First-principles data

Bi₂TeS₂ (R3m, no. 160), point defect Pb_Bi, Wyckoff 3a (0, 0, 0.21), at the chemical potential limit that most favors the defect by r²SCAN+rVV10 with HSE06 band edges → defect formation energy at the valence band maximum (q = +3) 0.34 eV, defect formation energy at the valence band maximum (q = +2) 1.09 eV, defect formation energy at the valence band maximum (q = +1) 1.22 eV, defect formation energy at the valence band maximum (q = -1) 0.85 eV
CoP₃ skutterudite, point defect Hᵢ, under the most favorable growth conditions for the defect by r²SCAN with HSE06 band edges (remark: further charges may be stable) → defect formation energy at the valence band maximum (q = +1) 2.15 eV, defect formation energy at the valence band maximum (q = -1) 2.24 eV